First-principles data

Compound	Space group	Theory	Formation energy from the elements [eV atom⁻¹]
Mg4HfW2O12	R-3	r2SCAN	-2.87
GeTa2O6	C2/c, no. 15	r2SCAN	-2.69